Computed values

PBEsol gives grain-boundary diffusion of C in the bcc Mo Σ13 (431)[-111] symmetric tilt boundary (remark: the same calculation in r2SCAN missed its lab check) a Q along [-111] (formation + migration) of 0.71 eV, a Q along [2-57] (formation + migration) of 1.85 eV, an activation energy in the easiest direction minus the bulk value of -0.63 eV and an activation energy of the triple product sδD_gb minus that of bulk diffusion (easiest direction) of -2.40 eV.
PBEsol predicts that molybdenum diffusing along a symmetric Σ3 (111)[1-10] tilt boundary in FCC rhodium (remark: the same calculation in r2SCAN missed its lab check) has a Q along [1-10] (formation + migration) of 3.77 eV, a Q along [11-2] (formation + migration) of 3.77 eV, an activation energy in the easiest direction minus the bulk value of -0.46 eV and an activation energy of the triple product sδD_gb minus that of bulk diffusion (easiest direction) of -0.52 eV.
RPBE+D4 gives carbon diffusion in the Cu lattice (remark: the same calculation in r2SCAN missed its lab check) a diffusion activation energy Q, including any defect formation of 1.23 eV.
PBEsol predicts that H diffusion along the (21-31) twin boundary in hcp Ru (remark: the same calculation in r2SCAN missed its lab check) has a Q along [-12-1-3] (formation + migration) of 0.13 eV, an activation energy including any defect formation (in the plane, perpendicular to [-12-1-3]) of 0.72 eV, an activation energy in the easiest direction minus the bulk value of -0.45 eV and an activation energy of the triple product sδD_gb minus that of bulk diffusion (easiest direction) of -0.87 eV.